According to r2SCAN meta-GGA, a (112) slab of tetragonal strontium nickel tungstate has a γ_surf of 1.24 J m-2. According to r2SCAN meta-GGA, a (100) slab of LaAsP4 (No. 11) (remark: perhaps lowered by a distortion) has a γ_surf of 0.64 J m-2. According to r2SCAN+rVV10, the (10-11) surface of Na3NdBr6 (R-3) has a γ_surf of 0.26 J m-2. At the r2SCAN+U level, the (211) surface of Ca4Al6O13 (I-43m) shows a γ_surf of 1.45 J m-2. At the r2SCAN+rVV10 level, the (31-1) surface of Cd2Sn2SbAs3 (C2) shows a γ_surf of 0.64 J m-2. At the r2SCAN+rVV10 level, a (114) slab of In4As3S (No. 121) shows a γ_surf of 0.48 J m-2. According to r2SCAN+rVV10, a (100) slab of cobaltite (cobalt arsenide sulfide) (spin-unpolarized) has a γ_surf of 1.46 J m-2. According to r2SCAN+rVV10, a (111) slab of thallic phosphate (No. 63) has a γ_surf of 0.89 J m-2. At the r2SCAN+rVV10 level, a (101) slab of Ag2Ga2Te3S (No. 5) shows a γ_surf of 0.43 J m-2. At the r2SCAN meta-GGA level, a (20-1) slab of Sc2CoGe2 (No. 12) shows a γ_surf of 1.12 J m-2. At the r2SCAN meta-GGA level, a (210) slab of Ba2HfTiO6 (No. 225) shows a γ_surf of 1.29 J m-2. According to r2SCAN+rVV10, a (001) slab of dinitrogen oxide (No. 62) has a γ_surf of 0.12 J m-2. At the r2SCAN+rVV10 level, a (120) slab of Ag2HgSnS4 (No. 31) (remark: perhaps lowered by a distortion) shows a γ_surf of 0.32 J m-2. According to r2SCAN meta-GGA, a (001) slab of Y4PtTe (No. 62) has a γ_surf of 0.75 J m-2. At the r2SCAN meta-GGA level, the (110) surface of Al8SbP7 (F-43m) shows a γ_surf of 0.91 J m-2. At the r2SCAN meta-GGA level, a (30-1) slab of Ca5Cu2 (No. 15) shows a γ_surf of 0.61 J m-2.